an O vacancy in a stack of orthorhombic Hf0.5Zr0.5O2 between TiN(111) electrodes (1.4 angstrom from the electrode's outer atomic plane at interface no. 2, bonding partners 2 Hf and 3 Ti, 6.3×10¹³ per square centimetre) was studied in PBEsol (remark: one site in one model), where its electron transfer to the electrode from the defect (QTAIM/Bader), number of electrons equals 0.66.
Within LAK, O interstitial in a stack of monoclinic HfO₂(010) between two TiN(001) electrodes (2.1 Å from the outermost electrode layer at interface 1, areal density 9.4×10¹³ cm⁻²) (remark: one site in one model; the defect moves or rebonds away from this site; includes another atom's leaving its site) is found to have an electron transfer to the electrode from the defect (QTAIM/Bader), number of electrons of -0.93 and a net Bader charge of the O atom of -1.35 e.
interstitial N in a stack of monoclinic ZrO2(010) between TiN(001) electrodes with 5.5 more O per nm² (0.7 Å from the electrode's outer plane at interface 1, 9.2×10¹³ per cm²) was studied in HSE06 (remark: one site in one model), where its electron transfer to the electrode from the defect (QTAIM/Bader), number of electrons equals -0.96 and its net Bader charge of the N atom equals -1.01 e.